Calculated properties

With r2SCAN+rVV10, we obtain for acetic acid adsorbed on bare bixbyite Y2O3(111) (molecular adsorption, coverage 0.52 nm⁻²) (remark: at best metastable, as a reacted form is lower in r2SCAN+rVV10) a length of the shortest adsorbate-to-surface O-Y bond of 2.27 Å, a length of the shortest adsorbate-to-surface C-O bond of 1.42 Å, a largest adsorption-induced change in C-O bond length of 0.247 Å, a largest change in d(C–C) from the free to the adsorbed molecule of 0.016 Å and a largest adsorption-induced change in O-H bond length of -0.007 Å.